Computed values

Formula; Space group; System; Method; Remark; Result
La3LuO6(010) surface; Cm; 5.8 Å slab; r²SCAN+D3(BJ); doubtful: the cell's symmetry or starting geometry may have kept it from a lower structure; ionisation energy 4.0 eV
La4Ti3O12; R-3; neutral titanium on the lanthanum site (9-fold site), 38-atom cell, chemical potentials of the pure elements; SevenNet-0+D3(BJ) (machine-learned potential); -; formation enthalpy 3.1 eV
Mg2Sb2Se5S; -; sheet; DFT (PBE); -; "nearest-neighbor distance averaged over all atoms 2.520 angstrom; thickness between the outermost atoms 3.672 angstrom; lattice parameter a 6.678 angstrom; cell parameter along the b axis 11.63 angstrom; mean nearest-neighbour (NN) distance of selenium for a coordination number of 3 2.716 angstrom; mean nearest-neighbour (NN) distance of sulfur for a coordination number of 3 2.567 angstrom"
Sn3Se5S; R3; 2D form, 1 layer thick; PBE+D3(BJ); doubtful; EA 5.2 eV